PBEsol ΔSCF on r2SCAN+rVV10 geometries gives a surface O atom (bonded to 3 Hf; 3.9 Å below the adsorbate-free surface's top heavy atom) beside reacted WCl6 (split into Cl5W (on Hf and O) and Cl (on Hf)) on amorphous HfO2 with 6.7 OH per nm² (coverage 0.84 per nm²) (remark: its lab check passed, but had no case like this; one small patch, and a learned potential made the glass; other products may be lower) a core-level O 1s binding energy (from the vacuum level of the adsorbate-free surface, calibrated to one measured line) of 534.29 eV and a core-level O 1s binding-energy shift (relative to the substrate's own line) of -0.22 eV.
HSE06 predicts that the P(Si)–Zr(Si) pair in quartz (silicon(IV) oxide) (P3_221, #154) (charge 0, spin 1/2, about C1 symmetry, nucleus: O with 1 P at 1.60 Å and 1 Si at 1.63 Å, 1.6 Å from the atom with the most spin) (remark: this charge is never the stable one) has an isotropic ¹⁷O hyperfine coupling a of -40.2 MHz, an axial ¹⁷O hyperfine coupling b (A∥ = a + 2b) of -5.54 MHz, a quadrupole coupling eQVzz/h of ¹⁷O of -7.28 MHz, a field-gradient asymmetry η of 0.14, a net spin on the atom (in its Voronoi cell) of 0.035 electrons and a net s spin on the atom (in its PAW sphere) of 0.004 electrons.